Calculated properties

wurtzite boron phosphide, (11-20) in-plane biaxial strain of +2.25%
functional: WC
E_strain: 15.93 meV atom⁻¹
mean biaxial stress (tension positive): 9.188 GPa

Li3Cl2At (space group Imm2, #44), (001) in-plane biaxial strain of +1.2%
functional: DFT (r2SCAN)
E_strain: 0.323 meV atom⁻¹
mean biaxial stress (tension positive): 0.175 GPa

ordered Cd0.8Zn0.2S0.2Te0.8 (space group R3m, #160), (11-20) in-plane biaxial strain of -1.5%, no out-of-plane cell relaxation
functional: Stillinger-Weber (force field)
E_strain: 4.952 meV atom⁻¹
mean biaxial stress (tension positive): -1.761 GPa

ordered Mg0.4Cd0.6S0.8Se0.2 (space group R3m, #160), (10-10) in-plane biaxial strain of +0.75%
functional: DFT (PBEsol)
E_strain: 0.665 meV atom⁻¹
mean biaxial stress (tension positive): 0.580 GPa

MgCd2S2Se (space group I-4m2, #119), (001) in-plane biaxial strain of +1.6%
functional: DFT (PBEsol)
E_strain: 1.618 meV atom⁻¹
mean biaxial stress (tension positive): 0.675 GPa

calcium metavanadate (space group C2/m, #12), +1% [001] uniaxial strain
functional: vdW-DF2
E_strain: 0.139 meV atom⁻¹
σ_uniaxial (tensile > 0): 0.593 GPa

CsInBr2 (space group R-3m, #166), (0001) in-plane biaxial strain of +2.25%, no out-of-plane cell relaxation
functional: LAK
E_strain: 4.564 meV atom⁻¹
mean biaxial stress (tension positive): 0.761 GPa

Ca2AsPS6 (space group R3), +1% biaxial strain in the (0001) plane, other dimensions held
functional: DFT (LDA)
E_strain: 1.505 meV atom⁻¹
mean biaxial stress (tension positive): 1.032 GPa

Ge3Si (space group Pmma), +3% biaxial strain in the (010) plane
functional: GFN1-xTB (tight binding)
E_strain: 16.20 meV atom⁻¹
mean biaxial stress (tension positive): 3.456 GPa

Ta2Nb2CN (space group P3m1, #156), (0001) in-plane biaxial strain of -2%
functional: PET-MAD-S 1.6 (machine-learned potential)
E_strain: 13.52 meV atom⁻¹
mean biaxial stress (tension positive): -7.965 GPa

ordered AuBr0.5I0.5 (space group P-421m, #113), -1% [110] uniaxial strain
functional: rVV10
E_strain: 0.188 meV atom⁻¹
σ_uniaxial (tensile > 0): -0.203 GPa

ordered BeTe0.75Se0.25 (space group Amm2, #38), (010) in-plane biaxial strain of +2%
functional: PET-MAD-S 1.6+D3(BJ) (machine-learned potential)
E_strain: 5.257 meV atom⁻¹
mean biaxial stress (tension positive): 1.868 GPa

Cd4Hg2STe5 (space group P3m1), -2% biaxial strain in the (0001) plane
functional: Stillinger-Weber (force field)
E_strain: 7.006 meV atom⁻¹
mean biaxial stress (tension positive): -1.766 GPa

CdZnGeSe4 (space group I-4), -2.4% uniaxial strain along [100]
functional: PET-MAD-S 1.6+D3(BJ) (machine-learned potential)
E_strain: 1.103 meV atom⁻¹
σ_uniaxial (tensile > 0): -0.623 GPa

Y2BiO2 (space group I4/mmm, #139), +3% [100] uniaxial strain
functional: PET-OMat-S (machine-learned potential)
E_strain: 5.653 meV atom⁻¹
σ_uniaxial (tensile > 0): 2.979 GPa

ordered Ga0.5Al0.5P (space group R-3m, #166), (0001) in-plane biaxial strain of +3%, no out-of-plane cell relaxation
functional: DFT (PBEsol)
E_strain: 20.05 meV atom⁻¹
mean biaxial stress (tension positive): 5.020 GPa